First-principles data

formula  space group  theory  density ρ [g/cc]  energy relative to competing phases [meV/atom]  cohesive energy (E_coh) [eV per atom]
monoclinic K1 Mn1 S2  C2/c  r2SCAN meta-GGA  2.44  41  3.63
tetragonal Ca2 H7 K3  I4/mmm  r2SCAN meta-GGA  1.51  32  2.37